Simulation summary

Formula  Case  Method  Remark  Mean tilt of the tails from the surface normal [degrees]
clean Ta-terminated θ-TaN(0001)  ordered monolayer of the amine C4H11N (R-NH2 → RNH2*, R = butyl), packing density 5.38 molecules/nm², 2 per supercell  rev-vdW-DF2  this kind of calculation missed its lab check; such tilts were far too large  24
bare WC(0001), ending in W  ordered monolayer of the thiol C8H18S (R-SH → RS* + ½ H2, R = octyl), packing density 5.47 molecules/nm², 2 per supercell  rev-vdW-DF2  this kind of calculation missed its lab check; such tilts were far too large  30
bare hexagonal La2O3(0001)  ordered monolayer of the amine C12H27N (R-NH2 → RNH2*, R = dodecyl), 2.99 molecules per nm², 2 per cell  rev-vdW-DF2  this kind of calculation missed its lab check; such tilts were far too large  59.5
bare monoclinic ZrO2(001)  ordered monolayer of the thiol C6H6S (R-SH → RS* + H*, R = phenyl, H* on a surface anion), 2.48 molecules per nm², 2 per cell  rev-vdW-DF2  this kind of calculation missed its lab check; such tilts were far too large  56